[GGA-PBEsol] Ni₃CuIn₂ [P-6m2], pressure: 3 GPa: volume = 13.5 Å³/atom
[GGA-PBE] NaTe₂O₆ [Fd-3m]: formation energy = -1.01 eV/atom
[DFT-LDA] CuPt-ordered In₀.₅Ga₀.₅P [R3m], +3% (0001) biaxial strain: hole mass (harmonic mean over directions) = 0.346 m_e, energy relative to the unstrained cell = 19.01 meV/atom, mean in-plane stress, positive in tension = 4.486 GPa
[GGA-PBE] TiCuInAl [P4mm]: density of states within about 0.2 eV of the Fermi level = 0.566 states/eV per atom, mean Fermi velocity = 3.264 10⁵ m/s
[GGA-PBEsol] TlLuS2 [R-3m]: density = 7.679 g/cm³, mean distance to the nearest neighbour = 2.791 Å, lattice constant a = 3.871 Å, lattice constant c = 22.17 Å, mean distance from the Lu site to its 6 nearest neighbours = 2.667 Å; vs lab value: a = 3.98, c = 22.59 Å (alpha-NaFeO2 type)
[DFT-LDA] calcite-type NaNO₃, pressure: 6 GPa: lowest optical phonon at the zone centre (negative if imaginary) = -51.00 cm⁻¹
[GGA-PBE] GeS, sheet, -2.4% biaxial strain in its plane: hole mass (harmonic mean over directions) = 0.316 m_e, energy relative to the unstrained cell = 7.570 meV/atom, mean in-plane stress, positive in tension = -1.305 N/m
[r2SCAN meta-GGA] TiTaSi₄ [F222]: volume = 14.2 Å³/atom
[GGA-PBEsol] RhCuAl4 [I422], +1.2% uniaxial strain along [001]: mean transverse strain = -0.335 %
[PBE+D3] ordered InP₀.₇₅As₀.₂₅ [Cm] (remark: doubtful: it includes the strain energy of another functional's geometry): formation energy = -0.26 eV/atom
[GGA-PBEsol] B11 TiCu: density of states within about 0.2 eV of the Fermi level = 0.617 states/eV per atom, mean Fermi velocity = 3.711 10⁵ m/s
[MACE-MPA-0 (machine-learned potential)] KIn₂CSb [P4mm], +3% (001) biaxial strain: volume = 29.9 Å³/atom